Simulation summary

AgCa2AlTe4 in No. 121 by r2SCAN -> crystallographic density Dx 4.042 g cm⁻³, nearest-neighbor distance averaged over all atoms 2.769 Å, a-axis lattice constant 6.643 Å, unit-cell parameter c 13.51 Å, average distance from the Ca site to its 4 nearest neighbors 3.042 Å
Au7Pd2In2 in No. 12 by r2SCAN -> crystallographic density Dx 14.61 g cm⁻³, nearest-neighbor distance averaged over all atoms 2.755 Å, a-axis lattice constant 8.869 Å, length of lattice vector b 9.834 Å, unit-cell parameter c 5.361 Å, ∠(a, c) of the conventional cell 117.7 degrees
Ta3Rh in No. 63 by r2SCAN -> crystallographic density Dx 16.00 g cm⁻³, nearest-neighbor distance averaged over all atoms 2.764 Å, a-axis lattice constant 6.476 Å, length of lattice vector b 9.095 Å, unit-cell parameter c 4.551 Å, average distance from the Ta site to its 14 nearest neighbors 2.978 Å
V3IrN in Pm-3m by PBEsol -> crystallographic density Dx 10.25 g cm⁻³, nearest-neighbor distance averaged over all atoms 2.098 Å, a-axis lattice constant 3.874 Å, average distance from the V site to its 2 nearest neighbors 1.937 Å
TiZr2S5Se in No. 8 by HSE06+D3 -> crystallographic density Dx 3.858 g cm⁻³, nearest-neighbor distance averaged over all atoms 2.494 Å, a-axis lattice constant 13.54 Å, length of lattice vector b 3.599 Å, unit-cell parameter c 8.657 Å, ∠(a, c) of the conventional cell 106.6 degrees
Ta2MoO8 in No. 65 by r2SCAN -> crystallographic density Dx 6.411 g cm⁻³, nearest-neighbor distance averaged over all atoms 1.921 Å, a-axis lattice constant 3.804 Å, length of lattice vector b 20.74 Å, unit-cell parameter c 3.847 Å, average distance from the Ta site to its 5 nearest neighbors 1.943 Å
ZrNbCu2Sn4 in Cm by r2SCAN -> crystallographic density Dx 8.435 g cm⁻³, nearest-neighbor distance averaged over all atoms 2.765 Å, a-axis lattice constant 17.36 Å, length of lattice vector b 5.786 Å, unit-cell parameter c 9.241 Å, ∠(a, c) of the conventional cell 90.11 degrees
NiIn2O4 in No. 227, ferromagnetic (001) planes stacked antiferromagnetically by r2SCAN -> crystallographic density Dx 6.594 g cm⁻³, nearest-neighbor distance averaged over all atoms 2.055 Å
KCeRu2O6 in P4/mmm by PBEsol -> crystallographic density Dx 6.729 g cm⁻³, nearest-neighbor distance averaged over all atoms 2.086 Å, a-axis lattice constant 3.924 Å, unit-cell parameter c 7.648 Å, average distance from the Ce site to its 12 nearest neighbors 2.619 Å
CrNi in Pm-3m by PBEsol -> crystallographic density Dx 7.940 g cm⁻³, nearest-neighbor distance averaged over all atoms 2.468 Å, a-axis lattice constant 2.850 Å, average distance from the Ni site to its 8 nearest neighbors 2.468 Å
elemental bromine in No. 69 by HSE06+D3 -> crystallographic density Dx 3.324 g cm⁻³, nearest-neighbor distance averaged over all atoms 2.285 Å, a-axis lattice constant 4.400 Å, length of lattice vector b 7.384 Å, unit-cell parameter c 9.826 Å, mean first-shell distance ⟨R⟩ for the Br site 2.285 Å [measured: Br2 (solid, Cmce): density = 4.05 g/cm³]
Y4ZrN5 in I4/m by r2SCAN -> crystallographic density Dx 6.130 g cm⁻³, nearest-neighbor distance averaged over all atoms 2.355 Å, a-axis lattice constant 7.621 Å, unit-cell parameter c 4.822 Å, average distance from the Zr site to its 6 nearest neighbors 2.340 Å